First-principles data

amorphous In-Ga-Zn oxide (In:Ga:Zn = 2:1:3), O atom (of a hydroxyl; neighbours Zn at 1.98 Å (which has 4 O), In at 2.17 Å (6 O), Zn at 2.19 Å (5 O); H at 1.013 Å; 1.01 Å from the defect) at interstitial H (charge +1; as a hydroxyl; nearest metals Zn at 2.4 Å, Zn at 2.5 Å, In at 2.5 Å, Ga at 2.7 Å and In at 2.7 Å) | r2SCAN (remark: such values missed their lab check; a learned potential made the glass; includes a lasting rearrangement of the glass) | quadrupole coupling C_Q of ¹⁷O 4.66 MHz | field-gradient asymmetry η 0.15
amorphous In-Zn oxide (In:Zn = 5:1), O atom (of a hydroxyl; neighbours In at 2.05 Å (which has 4 O), In at 2.18 Å (6 O); H at 0.978 Å; 0.98 Å from the defect) at interstitial H (charge -1; as a hydroxyl; nearest metals In at 2.7 Å, In at 2.7 Å, In at 2.9 Å, In at 3.3 Å and In at 3.3 Å) | LAK on r2SCAN geometries (remark: such values missed their lab check; a learned potential made the glass; metals trap two of the electrons, and in HSE06 such forms are almost never as stable as charge +1; includes a lasting rearrangement of the glass; the sign means little, as η is near 1) | quadrupole coupling C_Q of ¹⁷O -6.98 MHz | field-gradient asymmetry η 0.92